| compound | space group | case | functional | result |
|---|---|---|---|---|
| C2 Se1 Te1 Ti4 | #187 | - | r²SCAN | Hill-averaged shear modulus GH 112.0 GPa; aggregate Young's modulus Y (VRH) 272.1 GPa; c11 301.0 GPa; c12 88.80 GPa; c13 86.93 GPa; c33 299.6 GPa |
| Mg2Zn3SSe4 | R3m | -1.5% biaxial strain in the (10-10) plane | PET-MAD-S 1.6 (machine-learned potential) | E_strained − E_unstrained 3.316 meV atom⁻¹; direction-averaged in-plane stress σip (positive for tension) -1.546 GPa |